- titanium carbide (Ti8C5) [R-3m], (0001) face: r²SCAN surface energy σ 2.59 J/m2